Simulation summary

PbBrCl (Pnma, #62) by r²SCAN+rVV10 → C44 16.3 GPa, C55 12.7 GPa, C66 26.7 GPa
Hf₄BN₂ (Cmcm, #63) by r²SCAN → C11 383 GPa, C12 136 GPa, C13 131 GPa, C22 376 GPa, C23 144 GPa, C33 393 GPa
Cu3V2O8 (P21/c) by r²SCAN → C44 45.5 GPa, C55 40.1 GPa, C66 65.3 GPa, C15 -29.2 GPa, C25 -11.0 GPa, C35 -5.7 GPa
SrGeF (R3̄m, #166) by r²SCAN → C11 115 GPa, C12 39.5 GPa, C13 33.3 GPa, C33 101 GPa, C44 41.4 GPa, C14 8.9 GPa
Au₈Zn (Immm, #71) by r²SCAN → C11 161 GPa, C12 145 GPa, C13 147 GPa, C22 173 GPa, C23 135 GPa, C33 167 GPa
NiPd5Se8 (F-43m) by r²SCAN → C11 126 GPa, C12 84.0 GPa, C44 21.5 GPa
C4H14Cl2N2O (C2/c) by r²SCAN+rVV10 (remark: elastically unstable) → C44 -1.4 GPa, C55 4.8 GPa, C66 7.4 GPa, C15 2.4 GPa, C25 2.3 GPa, C35 -3.5 GPa
FeCoAs₄ (P2/m, #10) by r²SCAN → C11 304 GPa, C12 105 GPa, C13 59.7 GPa, C22 195 GPa, C23 38.4 GPa, C33 340 GPa
La₇RuPt₄ (Cm, #8) by r²SCAN → C46 1.7 GPa
Ti2CrCoRh2Al2 (P-4m2) by r²SCAN → C11 321 GPa, C12 70.2 GPa, C13 126 GPa, C33 264 GPa, C44 128 GPa, C66 81.6 GPa
Zr₅Sn₃P (P6₃/mcm, #193) by r²SCAN → C11 237 GPa, C12 74.0 GPa, C13 66.0 GPa, C33 179 GPa, C44 76.0 GPa
YCu₄In (F4̄3m, #216) by r²SCAN → C11 178 GPa, C12 84.7 GPa, C44 66.0 GPa
FeAuF₆ (R3̄, #148) by r²SCAN+U → C15 -9.4 GPa
CsIO₄ (Pnma, #62) by r²SCAN → C44 4.9 GPa, C55 8.9 GPa, C66 9.0 GPa
ZrSnSe₃ (C2/m, #12) by r²SCAN+rVV10 → C46 -5.3 GPa
CoPtSnO₆ (P4₂nm, #102) by r²SCAN+U → C11 263 GPa, C12 201 GPa, C13 159 GPa, C33 422 GPa, C44 95.1 GPa, C66 174 GPa
La₂NiGe₃ (Fmmm, #69) by r²SCAN → C44 52.3 GPa, C55 58.3 GPa, C66 55.0 GPa
Co₃Ni (C2/m, #12) by r²SCAN → C46 45.8 GPa
Ba₄FeRuO₈ (Cmmm, #65) by r²SCAN+U → C11 196 GPa, C12 72.1 GPa, C13 53.2 GPa, C22 182 GPa, C23 72.1 GPa, C33 196 GPa
Li₈Ta₂O₉ (P1̄, #2) by r²SCAN → C24 2.5 GPa, C25 2.5 GPa, C26 -0.9 GPa, C34 -1.4 GPa, C35 -0.9 GPa, C36 -0.5 GPa
ScZrGa4 (Immm) by r²SCAN → C11 196 GPa, C12 87.7 GPa, C13 58.7 GPa, C22 103 GPa, C23 86.0 GPa, C33 198 GPa
rock-salt ErSb by r²SCAN+rVV10 → C11 171 GPa, C12 18.3 GPa, C44 30.1 GPa
Fe₃Pt (Pm3̄n, #223) by r²SCAN → C11 390 GPa, C12 93.8 GPa, C44 62.7 GPa
CuScSn2S5 (Cmc21) by r²SCAN → C11 129 GPa, C12 27.5 GPa, C13 34.5 GPa, C22 81.4 GPa, C23 31.0 GPa, C33 77.5 GPa